Task: estimate the optB88-vdW result for In8SbPAs6 (space group Cm).
Answer: energy of mixing from In4PAs3 and In4SbAs3 in the Cm structure 4.622 meV/atom